Relaxed structures from a DFT study of these cases:
- an N dangling bond (backed by three Ga) with added F near the interface of Al2SiO5 on GaN(0001)
- an N dangling bond (backed by three Ga) near the interface of Al2SiO5 on GaN(0001)

They can include metastable forms and reference structures, such as a clean host or a free molecule. Learned potentials proposed many of the starting structures, and made any amorphous part.

A periodic cell (Al30FGa75H3N75O76Si15), relaxed in HSE06:
275
Lattice="11.4785 0 0 -0.4415 11.47 0 0.5053 -0.5656 23.5528" pbc="T T T"
N 0.993 10.143 0.039
N 3.601 0.961 0.109
N 0.473 1.661 0.062
N 2.684 3.951 0.109
N 8.084 5.556 0.098
N 10.275 7.85 0.078
N 7.226 8.602 0.06
N 9.379 10.868 0.082
Ga 8.464 0.723 0.497
Ga 5.439 1.522 0.51
Ga 3.641 7.527 0.528
Ga 7.586 3.74 0.552
Ga 4.502 4.509 0.567
Ga 1.413 5.305 0.635
Ga 9.876 6.01 0.624
Ga 6.692 6.818 0.629
Ga 5.845 9.834 0.566
Ga 2.812 10.532 0.583
Ga 2.202 2.222 0.737
Ga 10.688 3.003 0.654
Ga 0.578 8.337 0.658
Ga 8.927 9.08 0.728
Ga -0.336 11.38 0.717
N 8.471 0.69 2.482
N 5.403 1.455 2.484
N 7.599 3.741 2.52
N 4.51 4.498 2.549
N 3.617 7.564 2.528
N 5.845 9.886 2.531
N 2.76 10.628 2.546
N 2.287 2.197 2.646
N 10.692 2.981 2.6
N 1.428 5.3 2.587
N 9.828 6.042 2.581
N 6.72 6.811 2.587
N 0.562 8.34 2.591
N 8.944 9.102 2.644
N -0.347 11.382 2.636
Ga 6.719 0.189 3.174
Ga 3.649 0.93 3.204
Ga 8.91 2.47 3.177
Ga 5.835 3.239 3.17
Ga 2.753 4.008 3.204
Ga 11.144 4.77 3.219
Ga 8.046 5.529 3.184
Ga 4.944 6.289 3.17
Ga 1.885 7.069 3.232
Ga 10.274 7.821 3.235
Ga 7.153 8.594 3.206
Ga 4.08 9.342 3.174
Ga 1.004 10.121 3.235
Ga 9.349 10.899 3.227
Ga 0.52 1.7 3.267
N 6.721 0.186 5.133
N 8.924 2.466 5.133
N 5.834 3.235 5.127
N 8.048 5.528 5.142
N 4.946 6.293 5.13
N 4.071 9.355 5.138
N 3.635 0.934 5.158
N 0.536 1.697 5.206
N 2.745 3.994 5.16
N 11.145 4.762 5.164
N 1.87 7.067 5.177
N 10.269 7.834 5.18
N 7.155 8.597 5.158
N 0.99 10.127 5.182
N 9.365 10.894 5.172
Ga 11.573 -0.089 5.833
Ga 8.483 0.693 5.795
Ga 5.395 1.459 5.781
Ga 2.312 2.213 5.812
Ga 10.686 2.981 5.792
Ga 7.599 3.741 5.767
Ga 4.512 4.515 5.775
Ga 1.432 5.277 5.795
Ga 9.818 6.041 5.776
Ga 6.707 6.803 5.766
Ga 3.644 7.572 5.794
Ga 0.557 8.346 5.825
Ga 8.924 9.103 5.795
Ga 5.828 9.87 5.788
Ga 2.757 10.622 5.82
N 8.495 0.691 7.744
N 5.382 1.465 7.727
N 10.695 2.98 7.74
N 7.6 3.736 7.72
N 4.503 4.515 7.726
N 1.435 5.278 7.742
N 9.83 6.042 7.718
N 6.703 6.801 7.717
N 3.645 7.568 7.739
N 8.928 9.098 7.747
N 5.824 9.873 7.741
N 11.566 -0.093 7.795
N 2.305 2.207 7.78
N 0.567 8.362 7.777
N 2.747 10.619 7.783
Ga 6.715 0.199 8.346
Ga 8.05 5.537 8.305
Ga 3.641 0.926 8.409
Ga 0.523 1.7 8.392
Ga 8.934 2.477 8.375
Ga 5.822 3.252 8.362
Ga 2.752 4.008 8.39
Ga 11.151 4.764 8.355
Ga 4.944 6.285 8.399
Ga 1.888 7.062 8.385
Ga 10.272 7.828 8.359
Ga 7.152 8.584 8.358
Ga 4.069 9.331 8.425
Ga 9.347 10.872 8.424
Ga 0.989 10.141 8.47
N 8.072 5.549 10.23
N 6.709 0.23 10.27
N 8.948 2.494 10.335
N 5.813 3.269 10.308
N 11.166 4.758 10.304
N 1.893 7.058 10.316
N 10.305 7.815 10.295
N 7.139 8.572 10.298
N 3.638 0.92 10.377
N 0.503 1.696 10.355
N 2.739 4.008 10.358
N 4.938 6.261 10.357
N 4.068 9.302 10.378
N 9.306 10.863 10.401
N 0.976 10.175 10.483
Ga 9.829 6.042 10.847
Ga 5.402 1.471 10.938
Ga 2.287 2.208 10.884
Ga 7.597 3.797 10.853
Ga 6.718 6.78 10.885
Ga 0.579 8.326 10.939
Ga 5.842 9.887 10.899
Ga 11.482 -0.059 11.044
Ga 8.437 0.719 10.964
Ga 10.7 3.009 10.973
Ga 4.497 4.509 11.042
Ga 1.431 5.305 10.954
Ga 8.907 9.022 10.996
Ga 3.634 7.524 11.106
Ga 2.812 10.596 11.108
H 9.023 8.663 12.481
O 6.008 10.342 12.611
O 2.233 2.093 12.745
O 7.569 3.833 12.7
O 9.793 5.673 12.69
O 6.851 6.412 12.671
O 0.95 8.186 12.746
O 8.341 1.093 12.833
O 5.453 1.825 12.797
O 11.079 0.383 12.896
O 11.107 3.161 12.877
O 4.158 4.163 12.914
O 1.183 5.456 12.854
O 3.557 7.077 12.881
O 3.294 10.462 12.877
Al 7.107 2.27 13.418
Al 0.614 1.78 13.51
Al 11.138 4.835 13.48
Al 8.196 5.433 13.499
Al 3.864 2.243 13.603
Al 2.155 6.647 13.787
Al 9.499 0.195 13.887
O 8.143 10.099 14.005
Si 6.458 10.079 14.095
Si 0.552 8.815 14.178
Al 6.363 7.044 14.275
Si 4.283 4.764 14.443
O 1.338 10.196 14.438
Si 2.867 10.803 14.374
O 10.496 8.884 14.473
O 3.452 0.901 14.648
O 8.135 7.041 14.61
O 5.954 8.648 14.619
O 5.564 5.603 14.829
Al 8.838 8.64 14.849
O 8.766 4.482 14.866
O 7.096 2.413 15.09
O 4.095 3.254 15.134
O 2.958 5.511 15.097
O 1.156 7.532 15.067
O 6.483 -0.29 15.167
O 0.78 1.706 15.181
O 11.202 5.243 15.254
O 9.713 0.764 15.466
O 3.555 10.283 15.83
Si 9.774 4.755 16.019
Al 0.108 6.747 16.425
O 8.618 9.254 16.413
Al 5.612 -0.374 16.648
Al 1.071 0.817 16.567
Si 6.665 2.434 16.587
Al 3.622 2.393 16.739
O 5.302 1.511 16.841
O 10.115 3.367 16.836
O 1.777 3.502 16.938
O 9.706 6.111 16.94
O 0.779 10.572 16.871
Al 9.49 1.37 17.016
Al 2.784 5.033 16.964
O 6.575 3.876 17.246
O 2.692 0.973 17.299
O 1.473 6.176 17.411
O 11.169 8.146 17.38
Al 2.658 10.63 17.379
O 7.772 1.607 17.531
Al 0.243 3.233 17.675
O 3.896 6.579 17.702
O 3.989 3.86 17.765
O 6.72 6.768 17.75
Si 8.154 9.704 17.835
O 6.54 10.131 17.78
O 11.316 1.383 17.867
Si 0.398 9.415 17.959
O 9.366 -0.274 18.241
Al 8.446 6.727 18.226
O 2.029 9.044 18.184
O 4.213 10.787 18.203
Al 2.419 7.313 18.45
Si 5.326 6.872 18.529
Al 5.532 4.05 18.624
O 8.459 8.439 18.807
O 11.338 4.092 19.131
Al 10.76 0.152 19.249
Al 5.433 10.031 19.209
O 11.233 10.185 19.183
O 8.87 5.306 19.253
O 4.953 8.278 19.265
Al 7.573 1.724 19.401
O 9.195 2.537 19.407
Si 9.79 4.077 19.638
O 5.386 5.565 19.561
O 6.232 2.81 19.667
O 7.102 0.097 20.001
O 2.056 6.952 20.052
O 10.701 0.91 20.9
O 5.364 9.986 21.057
O 1.669 -0.416 21.274
O 7.713 2.031 21.341
O 1.449 2.567 21.32
O 10.151 3.799 21.269
O 2.266 4.75 21.348
O 9.366 7.303 21.322
O 4.682 3.181 21.386
O 6.332 7.481 21.359
O 2.913 9.007 21.382
O 8.03 9.835 21.363
Al 9.47 2.144 21.547
Si 6.334 3.063 21.49
O 6.897 4.573 21.493
Al 5.675 5.834 21.5
O 0.244 6.024 21.479
Si 2.413 6.372 21.503
O 4.048 6.657 21.508
Al 4.609 8.412 21.526
O 0.219 8.63 21.467
Si 6.747 10.784 21.477
Al 0.458 4.243 21.593
Al 7.905 8.122 21.713
Al 0.856 0.991 21.752
Al 3.048 3.264 21.811
Si 1.504 9.576 21.812
Si 10.85 7.311 21.871
F 4.042 0.547 22.226
H 8.519 5.001 22.632
H 9.889 10.222 22.618
N 7.174 -0.341 23.251
N 9.476 1.93 23.443
N 6.329 2.709 23.393
N 2.31 6.532 23.379
N 11.688 4.17 23.531
N 5.476 5.702 23.526
N 4.63 8.737 23.494

A periodic cell (Al30FGa75H3N75O76Si15, charge -1, net moment 1 μB), relaxed in HSE06:
275
Lattice="11.4785 0 0 -0.4415 11.47 0 0.5053 -0.5656 23.5528" pbc="T T T"
N 11.191 4.733 0.005
N 4.993 6.279 0.034
N 1.013 10.122 0.046
N 0.497 1.651 0.061
N 2.707 3.939 0.095
N 8.106 5.544 0.135
N 10.293 7.839 0.09
N 7.24 8.57 0.07
N 9.399 10.853 0.086
N 3.634 0.915 0.265
Ga 5.443 1.512 0.424
Ga 8.487 0.707 0.497
Ga 4.496 4.516 0.549
Ga 3.649 7.52 0.531
Ga 7.609 3.731 0.565
Ga 1.446 5.28 0.622
Ga 9.892 6.002 0.641
Ga 5.869 9.819 0.562
Ga 2.829 10.526 0.588
Ga 2.251 2.202 0.68
Ga 10.731 2.991 0.668
Ga 6.706 6.801 0.653
Ga 0.597 8.321 0.668
Ga 8.94 9.067 0.723
Ga -0.31 11.373 0.706
N 8.487 0.679 2.485
N 5.428 1.451 2.456
N 7.612 3.73 2.533
N 3.627 7.558 2.545
N 5.86 9.876 2.535
N 2.297 2.19 2.633
N 10.707 2.97 2.616
N 4.523 4.486 2.554
N 1.442 5.289 2.591
N 9.841 6.034 2.603
N 6.736 6.803 2.618
N 0.57 8.329 2.606
N 8.955 9.093 2.647
N 2.769 10.603 2.57
N -0.333 11.371 2.635
Ga 6.727 0.185 3.16
Ga 3.663 0.925 3.167
Ga 8.925 2.458 3.176
Ga 5.842 3.226 3.16
Ga 2.765 3.991 3.19
Ga 11.163 4.761 3.221
Ga 8.058 5.519 3.192
Ga 4.952 6.277 3.165
Ga 1.896 7.056 3.232
Ga 10.283 7.814 3.24
Ga 7.166 8.588 3.211
Ga 4.094 9.33 3.178
Ga 1.014 10.111 3.238
Ga 9.365 10.889 3.222
Ga 0.544 1.689 3.256
N 6.728 0.18 5.131
N 3.644 0.927 5.146
N 8.932 2.458 5.138
N 5.842 3.225 5.128
N 4.952 6.285 5.137
N 4.081 9.348 5.15
N 0.545 1.688 5.207
N 2.752 3.985 5.16
N 11.152 4.754 5.173
N 8.055 5.518 5.156
N 1.875 7.059 5.185
N 10.274 7.828 5.191
N 7.163 8.593 5.169
N 0.995 10.119 5.191
N 9.372 10.887 5.175
Ga 11.579 -0.095 5.832
Ga 8.488 0.686 5.792
Ga 5.399 1.451 5.774
Ga 2.323 2.203 5.801
Ga 10.695 2.972 5.788
Ga 7.604 3.73 5.767
Ga 4.518 4.506 5.768
Ga 1.442 5.267 5.793
Ga 9.825 6.033 5.777
Ga 6.712 6.796 5.765
Ga 3.651 7.564 5.793
Ga 0.563 8.339 5.825
Ga 8.93 9.098 5.798
Ga 5.836 9.867 5.788
Ga 2.765 10.619 5.812
N 8.495 0.686 7.747
N 5.384 1.459 7.728
N 10.696 2.973 7.743
N 7.601 3.729 7.725
N 4.506 4.509 7.727
N 1.438 5.273 7.744
N 9.831 6.037 7.724
N 6.704 6.798 7.723
N 3.646 7.564 7.744
N 5.827 9.871 7.747
N 11.565 -0.098 7.8
N 2.308 2.2 7.779
N 0.567 8.357 7.782
N 8.928 9.095 7.755
N 2.748 10.615 7.785
Ga 8.049 5.531 8.304
Ga 6.717 0.196 8.352
Ga 3.642 0.922 8.408
Ga 0.525 1.694 8.39
Ga 8.935 2.47 8.377
Ga 5.822 3.245 8.361
Ga 2.754 4.002 8.386
Ga 11.153 4.758 8.351
Ga 4.943 6.279 8.397
Ga 1.889 7.058 8.384
Ga 10.272 7.824 8.359
Ga 7.152 8.581 8.363
Ga 4.071 9.328 8.424
Ga 9.346 10.869 8.428
Ga 0.989 10.137 8.468
N 8.065 5.545 10.233
N 6.708 0.23 10.279
N 8.944 2.49 10.341
N 5.809 3.264 10.31
N 11.163 4.755 10.303
N 1.887 7.058 10.317
N 10.298 7.813 10.296
N 7.134 8.571 10.306
N 3.636 0.918 10.38
N 0.5 1.69 10.357
N 2.736 4.005 10.357
N 4.931 6.258 10.359
N 4.067 9.3 10.379
N 9.298 10.864 10.408
N 0.969 10.173 10.486
Ga 9.824 6.039 10.84
Ga 5.399 1.469 10.947
Ga 2.283 2.205 10.884
Ga 7.591 3.791 10.857
Ga 1.428 5.303 10.949
Ga 6.711 6.778 10.884
Ga 0.57 8.324 10.941
Ga 5.838 9.888 10.91
Ga 8.432 0.721 10.986
Ga 10.697 3.006 10.97
Ga 4.493 4.505 11.041
Ga 8.904 9.021 11.002
Ga 11.473 -0.062 11.051
Ga 3.628 7.524 11.106
Ga 2.806 10.593 11.104
H 9.026 8.674 12.489
O 5.994 10.356 12.623
O 2.221 2.098 12.745
O 7.553 3.835 12.703
O 9.783 5.671 12.684
O 6.836 6.412 12.671
O 5.445 1.829 12.805
O 1.175 5.457 12.844
O 0.909 8.18 12.753
O 11.054 0.386 12.903
O 8.326 1.105 12.86
O 11.1 3.16 12.872
O 4.15 4.161 12.914
O 3.534 7.087 12.881
O 3.281 10.448 12.871
Al 7.092 2.283 13.449
Al 0.602 1.775 13.506
Al 11.133 4.834 13.468
Al 8.186 5.441 13.493
Al 3.854 2.247 13.607
Al 2.136 6.648 13.792
Al 9.481 0.208 13.926
O 8.127 10.105 14.015
Si 6.442 10.081 14.109
Si 0.525 8.815 14.187
Al 6.351 7.042 14.28
Si 4.265 4.763 14.445
O 1.314 10.2 14.42
Si 2.847 10.799 14.365
O 10.473 8.901 14.501
O 3.439 0.896 14.632
O 8.123 7.047 14.602
O 5.933 8.645 14.612
O 5.548 5.601 14.83
O 8.74 4.485 14.856
Al 8.815 8.648 14.87
O 7.038 2.435 15.124
O 4.071 3.257 15.142
O 2.938 5.511 15.082
O 1.131 7.532 15.072
O 6.468 -0.301 15.195
O 0.751 1.666 15.173
O 11.196 5.23 15.235
O 9.664 0.77 15.513
O 3.526 10.272 15.815
Si 9.767 4.742 15.996
Al 0.087 6.731 16.442
O 8.542 9.253 16.425
Al 1.006 0.763 16.559
Si 6.609 2.413 16.628
Al 5.573 -0.358 16.663
Al 3.539 2.385 16.743
O 5.235 1.497 16.846
O 10.109 3.342 16.776
O 1.775 3.478 16.872
O 9.701 6.105 16.906
O 0.734 10.521 16.855
Al 2.771 5.022 16.963
Al 9.438 1.382 17.077
O 2.636 0.935 17.275
O 6.512 3.832 17.334
O 1.466 6.168 17.406
O 11.13 8.12 17.404
Al 2.611 10.604 17.359
O 7.697 1.574 17.569
Al 11.714 3.208 17.621
O 3.888 6.515 17.637
O 6.723 6.776 17.692
O 3.925 3.813 17.814
O 11.307 1.37 17.863
Si 8.132 9.704 17.868
O 6.517 10.141 17.856
Si 0.371 9.386 17.975
O 9.368 -0.289 18.241
Al 8.441 6.721 18.209
O 2.008 9.016 18.169
O 4.164 10.754 18.188
Al 2.446 7.294 18.446
Si 5.324 6.813 18.465
Al 5.449 3.997 18.697
O 8.453 8.423 18.812
O 11.342 4.136 19.021
O 8.888 5.316 19.217
O 4.867 8.2 19.187
Al 5.326 9.899 19.166
O 11.228 10.182 19.192
Al 10.747 0.149 19.271
O 9.218 2.568 19.257
Al 7.59 1.807 19.485
O 5.389 5.556 19.517
Si 9.82 4.087 19.587
O 6.134 2.786 19.808
O 2.08 6.941 20.044
O 7.313 0.199 20.142
O 10.705 0.914 20.907
O 5.419 9.965 20.976
O 10.206 3.806 21.209
O 1.66 -0.432 21.288
O 7.837 2.268 21.331
O 1.35 2.628 21.326
O 9.397 7.249 21.337
F 3.705 1.596 21.444
O 2.302 4.712 21.354
O 6.288 7.437 21.364
O 2.959 9.057 21.37
O 8.055 9.725 21.379
Si 6.44 3.26 21.532
O 4.837 3.913 21.519
O 7.098 4.736 21.497
Al 5.591 5.725 21.525
O 0.325 6.025 21.512
Si 2.397 6.33 21.502
O 4.023 6.671 21.538
O 0.253 8.608 21.472
Si 6.819 10.73 21.459
Al 9.553 2.173 21.608
Al 0.505 4.219 21.624
Al 4.63 8.392 21.562
Al 0.916 1.02 21.739
Al 3.182 3.199 21.746
Al 7.891 8.016 21.713
Si 1.532 9.572 21.816
Si 10.88 7.294 21.884
H 9.905 10.203 22.622
H 8.493 4.999 22.665
N 7.213 -0.363 23.231
N 6.349 2.729 23.36
N 2.321 6.515 23.403
N 9.507 1.923 23.48
N 4.65 8.734 23.506

A periodic cell (Al30FGa75H3N75O76Si15, charge -2), relaxed in HSE06:
275
Lattice="11.4785 0 0 -0.4415 11.47 0 0.5053 -0.5656 23.5528" pbc="T T T"
N 11.182 4.734 0.018
N 4.991 6.282 0.046
N 3.621 0.918 0.137
N 0.492 1.642 0.075
N 2.709 3.911 0.055
N 10.292 7.838 0.1
N 7.237 8.572 0.083
N 1.013 10.118 0.057
N 9.392 10.852 0.101
N 8.104 5.54 0.152
Ga 5.35 1.484 0.396
Ga 8.47 0.703 0.508
Ga 4.491 4.501 0.525
Ga 3.645 7.526 0.545
Ga 2.314 2.133 0.645
Ga 7.598 3.722 0.58
Ga 1.457 5.252 0.608
Ga 5.86 9.827 0.571
Ga 2.85 10.621 0.564
Ga 10.746 2.983 0.68
Ga 9.891 6.003 0.653
Ga 6.704 6.801 0.663
Ga 0.606 8.324 0.669
Ga 8.938 9.067 0.732
Ga -0.307 11.367 0.714
N 8.491 0.674 2.499
N 5.45 1.455 2.482
N 7.614 3.732 2.548
N 4.524 4.48 2.548
N 5.861 9.874 2.548
N 2.291 2.195 2.636
N 10.707 2.968 2.629
N 1.446 5.282 2.586
N 9.842 6.033 2.616
N 6.737 6.801 2.63
N 3.628 7.551 2.557
N 0.569 8.321 2.612
N 2.765 10.586 2.588
N -0.333 11.365 2.648
N 8.954 9.09 2.659
Ga 3.669 0.922 3.108
Ga 6.724 0.19 3.166
Ga 8.925 2.455 3.178
Ga 5.841 3.216 3.161
Ga 2.766 3.977 3.181
Ga 11.168 4.757 3.218
Ga 8.059 5.516 3.197
Ga 4.951 6.266 3.161
Ga 1.895 7.048 3.228
Ga 10.286 7.812 3.243
Ga 7.163 8.588 3.215
Ga 4.087 9.332 3.176
Ga 1.024 10.107 3.237
Ga 9.368 10.888 3.226
Ga 0.555 1.687 3.251
N 6.732 0.175 5.147
N 3.646 0.925 5.138
N 8.933 2.456 5.148
N 5.844 3.228 5.14
N 4.953 6.281 5.142
N 0.545 1.684 5.214
N 2.754 3.985 5.164
N 11.155 4.753 5.178
N 8.057 5.516 5.166
N 1.876 7.055 5.189
N 10.275 7.825 5.199
N 7.165 8.589 5.179
N 4.085 9.342 5.16
N 0.994 10.114 5.201
N 9.372 10.884 5.185
Ga 11.581 -0.098 5.83
Ga 8.489 0.683 5.796
Ga 5.394 1.447 5.763
Ga 2.329 2.196 5.787
Ga 10.698 2.968 5.785
Ga 7.604 3.727 5.769
Ga 4.518 4.503 5.767
Ga 1.445 5.263 5.791
Ga 9.828 6.03 5.777
Ga 6.712 6.794 5.764
Ga 3.652 7.561 5.789
Ga 0.566 8.337 5.825
Ga 8.931 9.096 5.799
Ga 5.837 9.864 5.791
Ga 2.768 10.623 5.798
N 5.385 1.457 7.731
N 10.697 2.972 7.748
N 7.604 3.727 7.733
N 4.507 4.508 7.732
N 1.439 5.271 7.748
N 9.832 6.035 7.729
N 6.705 6.796 7.728
N 3.647 7.561 7.747
N 11.565 -0.1 7.806
N 8.498 0.685 7.756
N 2.309 2.199 7.78
N 0.569 8.355 7.788
N 8.93 9.094 7.762
N 5.829 9.869 7.756
N 2.75 10.614 7.785
Ga 11.155 4.756 8.35
Ga 8.05 5.53 8.305
Ga 6.718 0.196 8.351
Ga 3.644 0.92 8.402
Ga 0.528 1.692 8.387
Ga 8.937 2.469 8.379
Ga 5.823 3.242 8.358
Ga 2.756 3.998 8.382
Ga 4.944 6.278 8.397
Ga 1.891 7.056 8.382
Ga 10.274 7.823 8.359
Ga 7.153 8.579 8.364
Ga 4.071 9.327 8.42
Ga 9.348 10.868 8.431
Ga 0.992 10.136 8.466
N 8.067 5.545 10.236
N 6.71 0.23 10.283
N 8.946 2.489 10.348
N 5.811 3.264 10.312
N 11.165 4.755 10.305
N 1.889 7.057 10.318
N 10.299 7.814 10.299
N 7.136 8.57 10.31
N 3.637 0.916 10.383
N 0.501 1.689 10.361
N 2.737 4.003 10.357
N 4.933 6.258 10.363
N 4.069 9.299 10.379
N 9.298 10.863 10.416
N 0.97 10.173 10.49
Ga 9.826 6.039 10.839
Ga 5.4 1.47 10.945
Ga 2.285 2.204 10.883
Ga 7.592 3.791 10.857
Ga 1.431 5.302 10.947
Ga 6.713 6.777 10.887
Ga 0.572 8.323 10.939
Ga 5.839 9.888 10.909
Ga 8.433 0.72 10.994
Ga 10.7 3.006 10.97
Ga 4.494 4.504 11.04
Ga 8.904 9.021 11.006
Ga 11.474 -0.062 11.056
Ga 3.63 7.524 11.106
Ga 2.808 10.591 11.105
H 9.022 8.671 12.494
O 6.001 10.354 12.624
O 2.221 2.106 12.746
O 7.554 3.839 12.705
O 9.787 5.675 12.685
O 6.84 6.416 12.677
O 5.446 1.831 12.805
O 1.18 5.456 12.844
O 0.907 8.175 12.752
O 11.051 0.391 12.912
O 8.327 1.111 12.869
O 11.1 3.163 12.875
O 4.154 4.162 12.915
O 3.536 7.09 12.883
O 3.285 10.429 12.871
Al 0.604 1.778 13.508
Al 7.09 2.289 13.452
Al 11.136 4.838 13.467
Al 8.19 5.444 13.494
Al 3.854 2.247 13.609
Al 2.14 6.648 13.793
Al 9.479 0.222 13.948
O 8.131 10.114 14.019
Si 6.446 10.085 14.111
Si 0.526 8.813 14.186
Al 6.356 7.043 14.287
Si 4.265 4.761 14.448
O 1.313 10.199 14.415
Si 2.85 10.792 14.363
O 10.475 8.898 14.499
O 3.44 0.888 14.617
O 8.127 7.053 14.608
O 5.94 8.648 14.615
O 5.548 5.602 14.83
O 8.744 4.491 14.857
Al 8.817 8.654 14.877
O 7.025 2.446 15.124
O 4.067 3.256 15.143
O 2.939 5.512 15.082
O 1.136 7.533 15.072
O 6.465 -0.298 15.196
O 0.752 1.664 15.174
O 11.202 5.235 15.231
O 9.655 0.785 15.537
O 3.526 10.269 15.814
Si 9.775 4.745 15.995
Al 0.093 6.732 16.446
O 8.552 9.277 16.425
Al 1.002 0.761 16.562
Si 6.599 2.413 16.631
Al 5.584 -0.355 16.675
O 5.223 1.499 16.841
Al 3.534 2.392 16.759
O 10.122 3.344 16.762
O 1.78 3.481 16.873
O 9.708 6.107 16.905
O 0.736 10.519 16.851
Al 2.778 5.027 16.973
Al 9.432 1.406 17.109
O 2.634 0.935 17.266
O 6.504 3.83 17.338
O 1.472 6.175 17.408
O 11.132 8.124 17.397
Al 2.616 10.608 17.361
O 7.673 1.557 17.564
Al 0.242 3.205 17.623
O 3.891 6.509 17.631
O 6.73 6.772 17.677
O 3.927 3.82 17.818
O 11.315 1.37 17.869
Si 8.135 9.712 17.872
O 6.519 10.145 17.855
Si 0.375 9.386 17.974
Al 8.442 6.717 18.212
O 2.011 9.018 18.167
O 4.169 10.757 18.188
O 9.364 -0.282 18.26
Si 5.333 6.813 18.456
Al 2.461 7.299 18.453
Al 5.449 3.996 18.712
O 8.457 8.421 18.802
O 11.335 4.139 19.011
O 4.871 8.207 19.148
O 9.216 2.56 19.191
O 8.883 5.306 19.209
Al 5.33 9.908 19.179
O 11.224 10.18 19.186
Al 10.748 0.148 19.285
Al 7.591 1.801 19.495
O 5.398 5.564 19.512
Si 9.814 4.072 19.576
O 6.155 2.804 19.818
O 2.073 6.936 20.043
O 7.274 0.195 20.146
O 10.689 0.907 20.916
F 3.637 1.761 20.938
O 5.411 9.949 20.984
O 10.19 3.791 21.195
O 1.644 -0.436 21.287
O 7.863 2.272 21.317
O 2.289 4.716 21.334
O 9.389 7.261 21.343
O 1.293 2.636 21.367
O 6.285 7.442 21.371
O 2.945 9.037 21.372
O 8.044 9.728 21.368
Si 6.456 3.268 21.544
O 4.856 3.936 21.539
O 7.116 4.746 21.504
Al 5.6 5.73 21.543
O 0.3 6.021 21.511
Si 2.404 6.331 21.503
O 4.027 6.671 21.532
O 0.251 8.608 21.48
Si 6.804 10.729 21.473
Al 9.563 2.165 21.649
Al 0.487 4.224 21.641
Al 4.62 8.399 21.605
Al 3.18 3.207 21.689
Al 7.884 8.024 21.729
Al 0.911 1.015 21.76
Si 1.531 9.575 21.835
Si 10.874 7.297 21.894
H 9.9 10.203 22.637
H 8.488 4.995 22.682
N 7.212 -0.367 23.238
N 6.359 2.721 23.354
N 2.321 6.504 23.4
N 9.507 1.921 23.506
N 4.641 8.735 23.526
